Calculations on BaCdOS in P6_3mc with GGA-PBEsol yield an atomic volume of 23.3 Å³ per atom.
With WC, we obtain for barium yttrium oxide (BaY2O4) in Fd-3m an atomic volume of 17.4 Å³ per atom.
With GGA-PBEsol, we obtain for the point defect Cd_{W} in trirutile WV2O6 (1 out of 4) a lattice parameter a of 4.614 Å, a length of lattice vector c of 8.798 Å, an average distance from the dopant site to its 6 nearest neighbors of 2.204 Å and a lattice volume change on a per-atom basis of 1.521 %.
Calculations on the (110) surface of NaNiO2 in P21/c (11.7 Å film) with HSEsol (remark: doubtful: this k-mesh is coarse for a metal) yield an EA of 3.43 eV.